Pd1 Sb1 Sc1 (#44), neutral Sb-on-Sc antisite defect, under +0.75% of biaxial strain in the (110) plane (on the ordered crystal's own axes), 24-atom cell by PBEsol → mean radial shift ⟨Δr⟩ of the defect's first neighbours (negative if inward) 0.032 Å, maximum host-atom displacement 0.064 Å
N2 Sc1 Y1 (#123), neutral N vacancy (next to 4 Sc and 2 Y), 32-atom cell by PBEsol → mean radial shift ⟨Δr⟩ of the defect's first neighbours (negative if inward) 0.094 Å, maximum host-atom displacement 0.142 Å
Be3 Cd1 S2 Te2 (#160), neutral Te vacancy (site 2 of 2), 32-atom cell by PBE → mean radial shift ⟨Δr⟩ of the defect's first neighbours (negative if inward) -0.081 Å, maximum host-atom displacement 0.227 Å
Ge1 Si1 W1 (#6), neutral W vacancy (site 4 of 4), 24-atom cell by PBE → mean radial shift ⟨Δr⟩ of the defect's first neighbours (negative if inward) -0.056 Å, maximum host-atom displacement 0.136 Å
Al2 Ga1 N3 (#36), neutral N-on-Al antisite defect (site 2 of 2), 24-atom cell by PBE → mean radial shift ⟨Δr⟩ of the defect's first neighbours (negative if inward) 0.014 Å, maximum host-atom displacement 0.341 Å
Ge1 O4 Si1 (#113), neutral Si vacancy, 24-atom cell by PBEsol → mean radial shift ⟨Δr⟩ of the defect's first neighbours (negative if inward) 0.104 Å, maximum host-atom displacement 0.137 Å
columbite TiO$_{2}$, neutral O vacancy, 24-atom cell by r2SCAN → mean radial shift ⟨Δr⟩ of the defect's first neighbours (negative if inward) 0.082 Å, maximum host-atom displacement 0.234 Å
quartz-type GeO$_{2}$, neutral Ge vacancy, 27-atom cell by LDA → mean radial shift ⟨Δr⟩ of the defect's first neighbours (negative if inward) -0.261 Å, maximum host-atom displacement 0.670 Å